{"formula": "monoclinic HfO2", "sg": "P21/c", "case": "interstitial Fe, charge +2, 2 unpaired electrons, no free-carrier scattering, 1e20 defects/cm³, averaged over directions", "xc": "PBEsol (partly with r²SCAN force constants) + T-matrix and Boltzmann transport", "remark": "the same calculation in r2SCAN missed its lab check on dopants that give free carriers; the defect's scattering is probably a little low; leaves out scattering by the defect's spin or reorientation; the host's anharmonic force constants fit less well than usual; sensitive to a small gap between the defect's levels", "reduction of the lattice thermal conductivity at 300 K [%]": 17, "added thermal resistivity at 300 K [m K/kW]": 16}
{"formula": "InP", "case": "Cu interstitial defect (Cu_{i}), +1 charge state, 1 × 10²⁰ defects per cm³, excluding phonon scattering by free carriers", "xc": "HSE06 (partly with r²SCAN force constants) + T-matrix and Boltzmann transport", "remark": "the same calculation in r2SCAN missed its lab check on dopants that give free carriers; the defect's scattering is probably a little low; rough, as it relaxed to another structure than r2SCAN's; that move may be an artifact of one k-point", "reduction of the lattice thermal conductivity at 300 K [%]": 61}
{"formula": "β-Si3N4", "sg": "P63/m", "case": "Bi on Si's site, charge -1, Bi relaxed off the site, like an interstitial beside a vacancy, no free-carrier scattering, 1e20 defects/cm³, averaged over directions", "xc": "r²SCAN + T-matrix and Boltzmann transport", "remark": "this method missed its lab check on dopants that give free carriers; the defect's scattering is probably a little low; this method makes the pure crystal's conductivity far too high; a defect's relative effect may be much too large", "reduction of the lattice thermal conductivity at 300 K [%]": 75}
{"formula": "zinc-blende AlP", "sg": "No. 216", "case": "La replacing Al (LaAl), charge q = 0, n_def = 1×10²⁰ cm⁻³", "xc": "HSE06 (partly with r²SCAN force constants) + T-matrix and Boltzmann transport", "remark": "the same calculation in r2SCAN missed its lab check; from a small supercell, whose images affect the defect strongly", "reduction of the lattice thermal conductivity at 300 K [%]": 64, "added thermal resistivity at 300 K [m K/kW]": 17}
{"formula": "Ge", "case": "substitutional Nb impurity (NbGe), charge state +1, off-site Nb (interstitial–vacancy-like), free-carrier scattering neglected, defect concentration 1×10²⁰ cm⁻³", "xc": "PBEsol (partly with r²SCAN force constants) + T-matrix and Boltzmann transport", "remark": "the same calculation in r2SCAN missed its lab check on dopants that give free carriers; rough, as its electronic state depends on the k-points; the host's gap nearly or wholly closes in this functional; rough, as an atom is too loosely held to be harmonic; the force constants are rough; sensitive to a small gap between the defect's levels", "reduction of the lattice thermal conductivity at 300 K [%]": 64, "added thermal resistivity at 300 K [m K/kW]": 36}
{"formula": "wurtzite ZnO", "sg": "P63mc", "case": "Ag on Zn's site, charge -1, no free-carrier scattering, 1e20 defects/cm³, averaged over directions", "xc": "r²SCAN + T-matrix and Boltzmann transport", "remark": "this method missed its lab check on dopants that give free carriers; the defect's scattering is probably a little low; rough, as an atom is too loosely held to be harmonic", "reduction of the lattice thermal conductivity at 300 K [%]": 44, "added thermal resistivity at 300 K [m K/kW]": 17}